Simulation summary

Calculations on the (001) surface of Ba3Ga2Si4 [C2/m] (8.8 Å film) with HSE06 (remark: doubtful: it includes the strain energy of another functional's geometry) yield a surface energy of 0.53 J/m2. With LDA, we obtain for the (101) surface of ZrMnGe2 [P4/nmm] (10.4 Å film) (remark: doubtful: it includes the strain energy of another functional's geometry) a surface energy of 2.22 J/m2.